First-principles data

amorphous gallium zinc oxide with an atomic Ga:Zn ratio of 1:2, O atom (of those within 4 Å) whose 1s level changes most at an O vacancy (charge 0) / r2SCAN ΔSCF (remark: not checked against measurements; a learned potential made the glass; some sites include a lasting rearrangement of the glass) / site-averaged O 1s CLS (28 sites, site BE minus mean O BE in the defect-free film) -0.22 eV / lowest of 28 site-resolved oxygen 1s binding-energy shifts, with the oxygen mean in the defect-free film taken as zero -0.92 eV / O 1s BE shift vs. the defect-free film's O mean (highest of 28 sites) 1.09 eV / O 1s XPS BE shift variability between sites (1 SD, n = 28) 0.55 eV / mean O 1s binding-energy shift of the 6 sites coordinated by 2 Ga and 1 Zn, referenced to the mean for O in the defect-free film 0.14 eV / mean O 1s binding-energy shift of the 5 sites coordinated by 1 Ga and 2 Zn, referenced to the mean for O in the defect-free film -0.43 eV
MgZnSe2 (space group P-4m2), Pb on Mg's site, an ordered alloy / DD-RSH-CAM (remark: spin-orbit coupling matters here, and is left out) / trap level Et − Ev (2+/+) 1.16 eV / trap depth Ec − Et (2+/+) 2.59 eV / trap level Et − Ev (+/0) 1.68 eV / trap depth Ec − Et (+/0) 2.07 eV
hydrogen-doped c-SrTiO3 (Pm-3m) (H on 4.17% of O sites, 2.1×10²¹ H atoms per cm³), periodic array of neutral dopants, at the undoped r2SCAN lattice, no spin-orbit coupling / HSE06 on r2SCAN geometries (remark: this method missed its lab check) / calculated Δ(EC − EV) of the pristine host with the same density n of jellium-compensated electrons 0.125 eV / electron optical mass in the jellium-doped pure host at equal carrier density 0.715 m₀ / intraband plasma frequency of the pure host at equal electron doping with a homogeneous neutralizing background 2.01 eV
clean (111) surface of rhodium, band of the Mo-F stretch of F bonded to Mo (one mode per cell) at the reacting site after the step MoF6 → MoF5* + F*, 1.0 nm² cell / r2SCAN+rVV10 (remark: such values missed their lab check in r2SCAN+rVV10; the product may have lower forms) / harmonic normal-mode frequency 687 cm^-1
rearranged form of fluorinated β-Ga2O3(010), with terminal F and bridging F, recoil ejection of GaF from the surface, kick along the outward normal to the group GaF as a whole with ligands that it shared with its neighbours, which has 2 Ga-O, 3 Ga-F and 1 F-Ga bonds to the surface and whose Ga lies 1.57 Å below the highest atom, 1.37 nm² cell at 0 K / DFT (r2SCAN) (remark: not checked against measurements) / frozen-fragment dissociation energy for loss of neutral GaF 10.71 eV
amorphous gallium zinc oxide with an atomic Ga:Zn ratio of 1:1, Zn atom (neighbours O at 1.96, 2.00 and 2.02 Å; H at 1.65 Å; nearest metal Zn at 2.93 Å; 1.65 Å from the defect) at interstitial H (charge -1; as H on metal; nearest metals Zn at 1.7 Å, Zn at 1.7 Å, Zn at 3.2 Å, Ga at 3.3 Å and Ga at 3.3 Å) / HSE06 on r2SCAN geometries (remark: such values missed their lab check; a learned potential made the glass; usually not the lowest form at this charge) / nuclear quadrupole coupling constant C_Q of ⁶⁷Zn 15.9 MHz / EFG tensor asymmetry 0.50
monoclinic ZrO2 (space group P2_1/c, monoclinic), Zr-site Ir (IrZr), charge 0, spin 1/2, about C1 symmetry / r2SCAN on HSE06 geometries / sum of Ir atomic spin populations 0.71 electrons / sum of O atomic spin populations 0.27 electrons / sum of Zr atomic spin populations 0.02 electrons
3C-SiC (space group F-43m, cubic), Si-site Li (LiSi), charge -1, 2 unpaired electrons, no free-carrier scattering, 1e20 defects/cm³ / PBEsol (partly with r2SCAN force constants) + T-matrix and Boltzmann transport (remark: the same calculation in r2SCAN missed its lab check on dopants that give free carriers; the defect's scattering is probably a little low; leaves out scattering by the defect's spin or reorientation; may not be converged in the phonon mesh; rough, as its electronic state depends on the k-points; sensitive to a small gap between the defect's levels) / suppression of the phonon thermal conductivity at 300 K 55 % / additional thermal resistivity at 300 K 2.5 m K/kW